First-principles data

At the r2SCAN level, the titanium tin oxide TiSnO4 (space group P-42_1m, no. 113) shows a shear modulus of 107 GPa and a Young's modulus of 275 GPa.
At the r2SCAN+rVV10 level, γ-NOTa shows a magnetic moment of 0.00 μB/atom.
According to r2SCAN, the yttrium ruthenium oxide Y3RuO7 (space group C222_1, no. 20) has a largest atomic moment of 1.56 μB, a magnetisation of 0.00 T and a lead of parallel spins over the best other order of -15 meV per magnetic atom.
According to r2SCAN+rVV10, GeS4Zn2 (space group I-42m, no. 121) has a density of 3.78 g/cm³, an energy above competing phases of 2 meV/atom and a cohesive energy of 3.54 eV/atom.
According to LDA, a (10-10) slab of scandium zinc telluride Sc6ZnTe2 (space group P-62m, no. 189) has a surface energy of 1.15 J/m2.
At the r2SCAN+rVV10 level, the thorium antimonide ThSb (space group Fm-3m, no. 225) shows a shear modulus of 35 GPa and a Young's modulus of 92 GPa.
According to r2SCAN, a (321) slab of Sr-Pd-Au compound SrPd2Au4 (space group I4/mmm, no. 139) has a work function of 3.83 eV.
According to perturbation theory (r2SCAN), rhombohedral AlBiO3 (space group R3c, no. 161) has an electronic permittivity, as AMSET was given it of 5.4.